| compound | symmetry | system | method | remark | result |
|---|---|---|---|---|---|
| lead hafnium tin oxide (Pb₂HfSnO₆) | Pmm2 | under biaxial strain of +2.4% in the (001) plane | GGA-PBEsol | - | strain energy 13.08 meV per atom; mean in-plane stress σ_∥ (positive = tensile) 6.369 GPa |
| intermetallic Ru₂CoNiAl₄ | Cmmm | under biaxial strain of -2% in the (001) plane | SCAN | - | D(E) averaged from about 0.2 eV below to about 0.2 eV above E_F 0.439 states/eV per atom |
| PtSnSSe3 | P3m1 | - | PBE+D3(BJ) | doubtful | D(E) averaged from about 0.2 eV below to about 0.2 eV above E_F 0.087 states/eV per atom |
| ordered Nb₀.₅Ta₀.₅Al₃ | P4/mmm | at 16 gigapascals | GGA-PBEsol | - | calculated E_gap 0.00 eV |
| Al₂B₂Sb₃P | P-6m2 | - | PBE+D3(BJ) | - | ΔH_f 0.64 eV/atom |
| niobium tin sulfide (NbSnS₄) | P-6m2 | - | rVV10 | - | ΔH_f -0.66 eV/atom |
| intermetallic AuCdGa₄ | Pmn2₁ | - | revTPSS | doubtful: it includes the strain energy of another functional's geometry | ΔH_f -0.02 eV/atom |
| ordered SrZr₀.₅Hf₀.₅O₃ | Pmm2 | - | GGA-PBEsol | - | volume per atom 14.0 A^3/atom |